DFT results

MoCl5 adsorbed on a full inhibitor layer of butyltrihydroxysilane (bound by Si(nBu)(OH)3 + H* → SiC4H11O2* + H2O; 2.8 per nm²), less one molecule per cell, on amorphous SiO2 surface bearing 4.1 OH groups per nm² (in-plane cell area 1.45 nm²) was studied in transition-state theory on rev-vdW-DF2//r²SCAN+rVV10 (remark: not checked against measurements; one patch of a glass that a learned potential made; the slab has a lower form; with estimated vibrations), where its kB T² d ln k_des/dT for molecular desorption at 400 °C equals 1.18 eV, its log10 of the rate constant for non-dissociative desorption in s⁻¹ at 250 °C equals 7.3, its log10 of the rate constant for non-dissociative desorption in s⁻¹ at 400 °C equals 9.8 and its log10 of the rate constant for non-dissociative desorption in s⁻¹ at 550 °C equals 11.4.